DFT results

| compound | symmetry | case | measured | theory | ionization energy [eV] |
|---|---|---|---|---|---|
| aluminum antimonide(110) surface | - | slab thickness = 13.1 Å | ionisation energy = 5.22 eV (single crystal, (110) face, 2e+17 carriers per cm³, 300 K, p-type, photoemission threshold) | GGA-PBEsol | 4.85 |
| rock-salt potassium fluoride(001) surface | - | slab thickness = 10.6 Å | KF (Fm-3m): ionisation energy = 10.44 eV (photoelectric threshold) | HSE06@PBE | 7.83 |
| cadmoselite (cadmium selenide) | - | (10-10)-oriented surface, slab thickness = 7.6 Å | CdSe (wurtzite, P63mc): ionisation energy = 6.62 eV (photothreshold) | HSE06@PBE | 6.29 |
| CuPt-type GaAs0.5Sb0.5(11-20) surface | - | slab thickness = 8.3 Å | - | GGA-PBEsol | 4.73 |
| gamma-indium monoselenide | - | isolated sheet, N = 3 layers | - | HSE06@PBE | 5.81 |
| monoclinic NbVO5(010) surface | Cm, monoclinic | slab thickness = 7.4 Å | - | GGA-PBE | 7.12 |
| hexagonal calcium hydride chloride(11-20) surface | P63/mmc, hexagonal | slab thickness = 3.8 Å | - | PBE+D3(BJ) | 5.59 |
| Na2Te | Fm-3m | (110) surface, 10.4 Å film | - | revPBE+D3(BJ) | 4.56 |